According to transition-state theory on HSE06-D3(BJ)//r2SCAN+rVV10, the reaction Si2H6(g) → SiH3* + SiH3* (dissociative adsorption) at the two atoms of one dimer (bare Si and bare Si) on Si(001)-(2×1):Br surface, apart from the reacting sites (2.36 nm² cell) (remark: r2SCAN+rVV10 missed its lab check on barriers) has a log10 of the rate of crossing the barrier in s⁻¹ (from the gas at 1 Torr, per free site, 400 °C) of 1.2, a log10 of the rate of crossing the barrier in s⁻¹ (from the gas at 1 Torr, per free site, 600 °C) of 1.2, a log10 of the rate of crossing the barrier in s⁻¹ (from the gas at 1 Torr, per free site, 800 °C) of 1.3, a log10 of the rate of crossing the barrier in s⁻¹ (from the gas at 1 Torr, per free site, 1000 °C) of 1.4, a log10 of the rate constant of crossing the barrier in s⁻¹ (from the adsorbed state, 400 °C) of 6.9 and a log10 of the rate constant of crossing the barrier in s⁻¹ (from the adsorbed state, 600 °C) of 8.1.
According to transition-state theory on HSE06-D3(BJ)//r2SCAN+rVV10 with a ωB97M-V cluster correction, the etch step (*O)3SiF + CF4(g) → (*O)2SiF2 + *OCF3 (CF4 breaking the Si-O back bond) on amorphous SiO2 with 4.1 OH per nm² (at the Si that starts bonded to F at 1.56, O at 1.61, O at 1.62 and O at 1.63 Å, whose 1.63 Å bond breaks, 1.45 nm² cell) (remark: r2SCAN+rVV10 missed its lab check on barriers; one patch of a glass that a learned potential made; one site of one small amorphous model; the surface is metastable, as it has a lower form) has a log10 of the rate of crossing the barrier in s⁻¹ (from the gas at 1 Torr, per free site, 25 °C) of -43.9, a log10 of the rate of crossing the barrier in s⁻¹ (from the gas at 1 Torr, per free site, 250 °C) of -24.1, a log10 of the rate of crossing the barrier in s⁻¹ (from the gas at 1 Torr, per free site, 600 °C) of -13.3, a log10 of the rate constant of crossing the barrier in s⁻¹ (from the adsorbed state, 25 °C) of -41.9, a log10 of the rate constant of crossing the barrier in s⁻¹ (from the adsorbed state, 250 °C) of -18.8 and a log10 of the rate constant of crossing the barrier in s⁻¹ (from the adsorbed state, 600 °C) of -6.5.